Sb<sub>2</sub>S<sub>2</sub>Te, atomically thin sheet, two layers, parallel, S over Te; rev-vdW-DF2; VBM depth below vacuum: 5.90 eV
HfSSe, sheet, two layers, parallel, Se over Hf; DFT-LDA (remark: doubtful); VBM depth below vacuum: 5.71 eV
NbS<sub>2</sub>H, atomically thin sheet, two layers, parallel, S over H; TASK; VBM depth below vacuum: 6.60 eV
Ag<sub>2</sub>BrI, atomically thin sheet, two layers, turned 180°, I over a hollow; DFT-LDA (remark: doubtful); VBM depth below vacuum: 6.24 eV
GeP, sheet; DFT-LDA; VBM depth below vacuum: 6.02 eV
Pb2Bi2S5, sheet, two layers, parallel, S over a deeper S; rev-vdW-DF2; VBM depth below vacuum: 6.22 eV
LuOBr, atomically thin sheet, two layers, parallel, Br over O; HSE06+D3; VBM depth below vacuum: 7.99 eV
LaFI2, sheet, two layers, turned 180°, I over La; HSE12; VBM depth below vacuum: 7.37 eV